Calculated properties

We ran HSE06 on BaSrAuAs [No. 216] and found that its bulk modulus is 40 GPa.

When RbScMnCl6 [No. 149] is calculated with PBEsol, the heat of formation is -1.82 eV atom⁻¹.

When AgAuCaGeTe4 [No. 82] is calculated with r²SCAN, the volume is 34.0 Å^3/atom.

We ran EAM (force field) on TaW2Ti2 [No. 139] and found that its frequency of the lowest Γ-point optical mode (negative values denote imaginary frequencies) is 105.0 cm⁻¹.

We ran PBEsol on Rh3Ag2Sb [No. 164] ((0001)-plane biaxial strain: +2.4%) and found that its volume is 16.0 Å^3/atom.

We ran PBEsol on K2RbTlI4 [No. 10] (remark: without LO-TO splitting) and found that its highest phonon wavenumber at q = 0 (without LO–TO splitting) is 116 cm⁻¹.

When Mo3Rh2Pt [P4/mmm] (on the lattice of V3Rh2Pt) is calculated with r²SCAN (remark: doubtful), the c-axis Drude plasma frequency is 4.800 eV.

We ran HSE06 on TaAlAg4 [No. 216] (remark: without LO-TO splitting) and found that its highest phonon wavenumber at q = 0 (without LO–TO splitting) is 304 cm⁻¹.

When GaGe2Sb [I-42d] is calculated with PET-OMat-S (machine-learned potential), the frequency of the lowest Γ-point optical mode (negative values denote imaginary frequencies) is 55.59 cm⁻¹, the orientation-averaged phonon thermal conductivity at 300 K is 13.49 W m-1 K-1, the κ_L perpendicular to c at 300 K is 13.81 W m-1 K-1, the c-axis lattice thermal conductivity at 300 K is 12.86 W m-1 K-1 and the average κ_L at 300 K (isotopically pure) is 13.88 W m-1 K-1.

When Ta5MoCN5 [No. 156] is calculated with BEEF-vdW, the volume is 11.0 Å^3/atom.

We ran SCAN+rVV10 on rhombohedral graphite (C) [R-3m] (-0.8% biaxial strain in the (0001) plane) and found that its computed electronic band gap is 0.00 eV. In the lab, unstrained C (phase not stated) shows a band gap of 5.47 eV (300 K).

We ran r²SCAN+SOC on Nb6CN5 [No. 38] and found that its average DOS within approximately ±0.4 eV of the Fermi level is 0.123 states/eV per atom.

When CaInO2Cl [No. 12] is calculated with LDA, the computed minimum direct band gap is 3.013 eV.

When Sr3InPO3 [No. 194] is calculated with r²SCAN, the volume is 24.4 Å^3/atom.

When ordered Ca0.2Sr0.8Se0.6S0.4 [No. 8] is calculated with PBEsol, the frequency of the lowest Γ-point optical mode (negative values denote imaginary frequencies) is 80.56 cm⁻¹, the mean clamped-ion dielectric constant is 5.259 and the n_∞ (orientational average) is 2.293.

We ran LDA on ordered LaZnGe0.5Sn0.5 [No. 187] and found that its average DOS within approximately ±0.2 eV of the Fermi level is 0.755 states/eV per atom.